Simulation summary

optB88-vdW gives rock-salt zirconium mononitride (+1.5% strain applied along the [001] axis) an average DOS within approximately ±0.2 eV of the Fermi level of 0.344 states/eV per atom, a mean Fermi speed of 9.912 10⁵ m/s, an energy difference ΔE with respect to the unstrained lattice of 4.133 meV atom⁻¹ and a uniaxial stress (tension positive) of 6.880 GPa.
AM05 gives intermetallic Ag3Zn (Pm-3m) an average DOS within approximately ±0.2 eV of the Fermi level of 0.260 states/eV per atom and a mean Fermi speed of 12.71 10⁵ m/s.
DFT-PBE predicts that Ca2BiNbO6 (P4/mmm) (remark: doubtful) has an average DOS within approximately ±0.2 eV of the Fermi level of 0.129 states/eV per atom.
WC predicts that hcp copper (P63/mmc) has an average DOS within approximately ±0.2 eV of the Fermi level of 0.326 states/eV per atom and a mean Fermi speed of 9.562 10⁵ m/s.
SCAN gives Sm2TiAlO6 (P4/mmm) an average DOS within approximately ±0.2 eV of the Fermi level of 0.859 states/eV per atom, a spin polarization around the Fermi energy of 98.10 % and a maximum atom-resolved spin moment of 5.296 μB.
WC gives MnP-type nickel monosilicide (Pnma) an average DOS within approximately ±0.2 eV of the Fermi level of 0.259 states/eV per atom.
optB88-vdW predicts that CoPd3Ge2Si2 (Pm) (under 9 GPa pressure) has an average DOS within approximately ±0.2 eV of the Fermi level of 0.294 states/eV per atom.
DFT-PBE predicts that HfNbP2 (P-6m2) (+1.5% uniaxial strain along [1-100], other dimensions held) has an average DOS within approximately ±0.2 eV of the Fermi level of 0.427 states/eV per atom.
revPBE predicts that intermetallic Al2Cu (P-3m1) (+1.5% strain applied along the [1-100] axis) has an average DOS within approximately ±0.2 eV of the Fermi level of 0.248 states/eV per atom, a mean Fermi speed of 10.28 10⁵ m/s, an energy difference ΔE with respect to the unstrained lattice of 1.147 meV atom⁻¹ and a uniaxial stress (tension positive) of 1.772 GPa.
revPBE gives MnCoB4 (manganese cobalt boride) (Pmm2) (-1.2% biaxial strain parallel to (001)) an average DOS within approximately ±0.2 eV of the Fermi level of 0.264 states/eV per atom.
DFT (LDA) gives Ta2ReMoP4 (tantalum rhenium molybdenum phosphide) (P3m1) an average DOS within approximately ±0.2 eV of the Fermi level of 0.421 states/eV per atom.
DFT-PBE predicts that ErCuNiSi2 (erbium copper nickel silicide) (I-4m2) has an average DOS within approximately ±0.2 eV of the Fermi level of 1.107 states/eV per atom, a spin polarization around the Fermi energy of -59.86 % and a maximum atom-resolved spin moment of 2.594 μB.
DFT (r2SCAN) gives CoAu2InSb (P3m1) an average DOS within approximately ±0.2 eV of the Fermi level of 0.633 states/eV per atom, a spin polarization around the Fermi energy of -47.52 % and a maximum atom-resolved spin moment of 2.046 μB.
DFT (LDA) gives rhombohedral elemental antimony (R-3m) (-2% biaxial strain parallel to (0001)) (remark: doubtful) an average DOS within approximately ±0.2 eV of the Fermi level of 0.146 states/eV per atom.
DFT-PBEsol predicts that W4BTe (I-4m2) has an average DOS within approximately ±0.2 eV of the Fermi level of 1.075 states/eV per atom.
SCAN predicts that AgGeN (P63mc) has an average DOS within approximately ±0.2 eV of the Fermi level of 0.041 states/eV per atom.
PBE+D3(BJ)-ATM gives ZrNbO4 (P4/mmm) an average DOS within approximately ±0.2 eV of the Fermi level of 0.742 states/eV per atom.
DFT-PBE gives Co2MoAl (Fm-3m) an average DOS within approximately ±0.2 eV of the Fermi level of 0.780 states/eV per atom, a mean Fermi speed of 2.492 10⁵ m/s, a spin polarization around the Fermi energy of 62.53 % and a maximum atom-resolved spin moment of 1.186 μB.
PW91 gives a 2D sheet of WVSe2Te2 (uniaxial strain of +1.5% parallel to the shortest primitive vector) an average DOS within approximately ±0.2 eV of the Fermi level of 0.511 states/eV per atom.
r2SCAN+D3(BJ) predicts that WHfSe2Te2 (P-6m2) (+2% strain applied along the [11-20] axis) has an average DOS within approximately ±0.2 eV of the Fermi level of 0.258 states/eV per atom, an energy difference ΔE with respect to the unstrained lattice of 2.034 meV atom⁻¹ and a uniaxial stress (tension positive) of 0.963 GPa.
DFT-PBEsol gives intermetallic Ag3In2Sn (P4/mmm) (+2.25% strain applied along the [100] axis) an average DOS within approximately ±0.2 eV of the Fermi level of 0.372 states/eV per atom and a uniaxial stress (tension positive) of 0.850 GPa.
DFT-PBE gives CrAlB3 (chromium aluminum boride) (Cm) (remark: doubtful) an average DOS within approximately ±0.2 eV of the Fermi level of 0.164 states/eV per atom.
DFT-PBE gives Sc2RuBiO6 (scandium ruthenium bismuth oxide) (R3) an average DOS within approximately ±0.2 eV of the Fermi level of 0.489 states/eV per atom, a spin polarization around the Fermi energy of -98.72 % and a maximum atom-resolved spin moment of 0.600 μB.
vdW-DF-cx gives SbTe4 (P4/mcc) (remark: doubtful) an average DOS within approximately ±0.2 eV of the Fermi level of 0.480 states/eV per atom.
DFT-PBE predicts that LiPdGa6 (P4/mmm) (remark: doubtful) has an average DOS within approximately ±0.2 eV of the Fermi level of 0.304 states/eV per atom.
revTPSS gives Cr3GaB4 (chromium gallium boride) (Pmmm) (under biaxial strain of +3.6% in the (001) plane, other dimensions fixed) an average DOS within approximately ±0.2 eV of the Fermi level of 0.575 states/eV per atom, an energy difference ΔE with respect to the unstrained lattice of 41.84 meV atom⁻¹ and an avg. in-plane stress (+ = tension) of 20.33 GPa.
r2SCAN+rVV10 predicts that Zr2AlC MAX phase (P63/mmc) (-3% biaxial strain in the (0001) plane, other dimensions held) has an average DOS within approximately ±0.2 eV of the Fermi level of 0.338 states/eV per atom.
DFT (r2SCAN) gives intermetallic LiHg3 (P63/mmc) (under biaxial strain of +3.6% in the (0001) plane, other dimensions fixed) an average DOS within approximately ±0.2 eV of the Fermi level of 0.299 states/eV per atom.
DFT (LDA) gives Ti6GaBSb (P-6) (-0.5% uniaxial strain along [0001]) an average DOS within approximately ±0.2 eV of the Fermi level of 0.688 states/eV per atom.
DFT-PBEsol gives manganese monosulfide (MnS) (P4/nmm) (under 2 GPa pressure) (remark: doubtful) an average DOS within approximately ±0.2 eV of the Fermi level of 0.696 states/eV per atom.
TPSS predicts that rutile tungsten(IV) oxide (remark: doubtful) has an average DOS within approximately ±0.2 eV of the Fermi level of 0.249 states/eV per atom.
DFT-PBE predicts that ordered Sn0.5Ge0.25Si0.25 (Pmm2) (+1.5% biaxial strain parallel to (100)) has an average DOS within approximately ±0.2 eV of the Fermi level of 0.076 states/eV per atom.